{"formula": "substitutional W at the Mo site 1.7 Å below the Si-terminated (10-11) surface of hexagonal MoSi2", "xc": "rev-vdW-DF2", "W z-coordinate relative to the top atoms of the clean slab (positive towards vacuum) [Å]": -1.68, "off-center displacement of W [Å]": 0.00, "d_min(W–Si) [Å]": 2.58, "W Bader charge [e]": 0.18, "greatest distance moved by a host atom [Å]": 0.02}
{"formula": "one tungsten atom replacing silicon 2.1 Å into CsCl-type RuSi from the (110) facet terminated by ruthenium and silicon", "xc": "rev-vdW-DF2", "W z-coordinate relative to the top atoms of the clean slab (positive towards vacuum) [Å]": -2.00, "off-center displacement of W [Å]": 0.11, "d_min(W–Ru) [Å]": 2.47, "d_min(W–Si) [Å]": 2.89, "W Bader charge [e]": 0.98, "greatest distance moved by a host atom [Å]": 0.13}
{"formula": "substitutional W at the Co site 3.0 Å below the Co/Si-terminated CoSi(100) surface", "xc": "rev-vdW-DF2", "W z-coordinate relative to the top atoms of the clean slab (positive towards vacuum) [Å]": -2.99, "off-center displacement of W [Å]": 0.07, "d_min(W–Si) [Å]": 2.39, "d_min(W–Co) [Å]": 2.67, "W Bader charge [e]": 0.07, "greatest distance moved by a host atom [Å]": 0.21}
{"formula": "W in place of one Cu atom 2.5 Å below the Cu(110) surface", "xc": "rev-vdW-DF2", "W z-coordinate relative to the top atoms of the clean slab (positive towards vacuum) [Å]": -2.39, "off-center displacement of W [Å]": 0.08, "d_min(W–Cu) [Å]": 2.50, "W Bader charge [e]": 0.54, "greatest distance moved by a host atom [Å]": 0.10}
{"formula": "W in place of one Si atom 4.4 Å below the Si-terminated tetragonal WSi2(112) surface", "xc": "rev-vdW-DF2", "W z-coordinate relative to the top atoms of the clean slab (positive towards vacuum) [Å]": -3.83, "off-center displacement of W [Å]": 0.59, "W–W separation to the closest tungsten atom [Å]": 2.50, "d_min(W–Si) [Å]": 2.64, "W Bader charge [e]": 0.26, "greatest distance moved by a host atom [Å]": 0.45}
{"formula": "W_Ti defect at a depth of 2.8 Å in Si/Ti-terminated C54-TiSi2(131)", "case": "axes chosen so that a < b < c", "xc": "rev-vdW-DF2", "W z-coordinate relative to the top atoms of the clean slab (positive towards vacuum) [Å]": -2.86, "off-center displacement of W [Å]": 0.04, "d_min(W–Si) [Å]": 2.56, "W Bader charge [e]": 0.09, "greatest distance moved by a host atom [Å]": 0.05}
{"formula": "substitutional W at the Ni site 0.3 Å below the Ni/Si-terminated NiSi(111) surface", "case": "lattice constants ordered b < a < c, tungsten displaced from the site upon relaxation", "xc": "rev-vdW-DF2", "W z-coordinate relative to the top atoms of the clean slab (positive towards vacuum) [Å]": -0.67, "off-center displacement of W [Å]": 1.47, "d_min(W–Si) [Å]": 2.39, "d_min(W–Ni) [Å]": 2.68, "W Bader charge [e]": 0.14, "greatest distance moved by a host atom [Å]": 0.99}
{"formula": "single W-for-Mo substitution 4.1 Å under the terminating Si plane of Mo3Si(110)", "xc": "rev-vdW-DF2", "W z-coordinate relative to the top atoms of the clean slab (positive towards vacuum) [Å]": -4.09, "off-center displacement of W [Å]": 0.01, "d_min(W–Mo) [Å]": 2.45, "d_min(W–Si) [Å]": 2.73, "W Bader charge [e]": 0.07, "greatest distance moved by a host atom [Å]": 0.03}
{"formula": "one W atom filling a single Si vacancy in the top atomic layer of the Si-terminated (10-12) facet of NbSi2", "case": "W displaced from the lattice site after relaxation", "xc": "rev-vdW-DF2", "W z-coordinate relative to the top atoms of the clean slab (positive towards vacuum) [Å]": 0.18, "off-center displacement of W [Å]": 0.81, "d_min(W–Si) [Å]": 2.45, "d_min(W–Nb) [Å]": 2.50, "W Bader charge [e]": -0.27, "greatest distance moved by a host atom [Å]": 0.24}
{"formula": "one W atom filling a single Si vacancy in the top atomic layer of the Si-terminated (10-12) facet of TaSi2", "xc": "rev-vdW-DF2", "W z-coordinate relative to the top atoms of the clean slab (positive towards vacuum) [Å]": 0.18, "off-center displacement of W [Å]": 0.77, "d_min(W–Si) [Å]": 2.45, "d_min(W–Ta) [Å]": 2.54, "W Bader charge [e]": -0.25, "greatest distance moved by a host atom [Å]": 0.23}
{"formula": "W substituting for one Ni atom at a depth of 2.1 Å in Al/Ni-terminated NiAl(110)", "xc": "rev-vdW-DF2", "W z-coordinate relative to the top atoms of the clean slab (positive towards vacuum) [Å]": -1.98, "off-center displacement of W [Å]": 0.17, "d_min(W–Al) [Å]": 2.58, "d_min(W–Ni) [Å]": 2.72, "W Bader charge [e]": -2.20, "greatest distance moved by a host atom [Å]": 0.21}
{"formula": "substitutional W at a lattice site 2.2 Å below the stepped Rh(211) surface", "xc": "rev-vdW-DF2", "W z-coordinate relative to the top atoms of the clean slab (positive towards vacuum) [Å]": -2.15, "off-center displacement of W [Å]": 0.09, "d_min(W–Rh) [Å]": 2.56, "W Bader charge [e]": 1.11, "greatest distance moved by a host atom [Å]": 0.04}
{"formula": "W_Si in δ-Ni2Si(100) (Ni termination, depth 3.1 Å)", "case": "axis convention b < a < c", "xc": "rev-vdW-DF2", "W z-coordinate relative to the top atoms of the clean slab (positive towards vacuum) [Å]": -2.96, "off-center displacement of W [Å]": 0.12, "d_min(W–Ni) [Å]": 2.39, "W Bader charge [e]": 0.74, "greatest distance moved by a host atom [Å]": 0.13}
{"formula": "W in place of one Co atom 1.9 Å below the Co/Si-terminated CoSi2(110) surface", "xc": "rev-vdW-DF2", "W z-coordinate relative to the top atoms of the clean slab (positive towards vacuum) [Å]": -1.20, "off-center displacement of W [Å]": 0.74, "d_min(W–Si) [Å]": 2.47, "W Bader charge [e]": -0.07, "greatest distance moved by a host atom [Å]": 0.76}